DFT (r2SCAN) run on tetragonal Bi1 Hf1 Sc1 (I4/mmm, No. 139) finished: compression modulus = 85 GPa